Crystal, System, Functional, Remark, "Transition-state energy, ETS, with the bare neutral dangling bond and HCl in the gas phase as the energy zero [eV]"
undercoordinated C atom with three Si neighbours near the interface of 4H-SiC/SiO2 on the polar faces of the 4H-SiC, "0.8 Å into the 4H-SiC from interface 2, the C face, (000-1), of 4H-SiC against SiO2, total charge 0, reaction: among the atoms of C• + HCl, a step that breaks Cl-H and forms Si-Cl and O-H", HISS, one path at one site in one model; a more direct path may be much lower; not checked against measurements, 2.00